DFT results

formula	space group	case	functional	result	experiment
AlMoRu2	Fm-3m	-	r²SCAN	density of states within about 0.4 eV of the Fermi level 0.743 states/eV per atom	-
4H-ZnS	P63mc	(10-10) surface, 10.0 Å film	HSE06@PBE	calculated smallest direct gap 3.043 eV	bulk ZnS (4H, P63mc): band gap 3.85 eV
Hf2Sn6PS15	Cm	far pair	r²SCAN	net spin moment of the cell 2 μB; largest spin moment on one atom 0.465 μB; interaction energy of the pair (negative for attraction) 0.254 eV	-
CuNi(110) surface	C2/m	film thickness 9.5 Å	GGA-PBEsol	magnetic moment 0.18 μB/atom	-